Simulation summary

Y3GeTe2 in C2/m / HSE06 hybrid DFT / calculated band gap with spin-orbit coupling 0.00 eV
In3Ag8Y in P3m1 / r2SCAN meta-GGA / electrons per atom (filled shells, Y 4d) 2.1 / band centre from the Fermi level (filled shells, Y 4d) -2.48 eV / electrons per atom (filled shells, Ag 4d) 9.8 / band centre from the Fermi level (filled shells, Ag 4d) -4.99 eV / electrons per atom (filled shells, In 5s) 1.4 / band centre from the Fermi level (filled shells, In 5s) -5.19 eV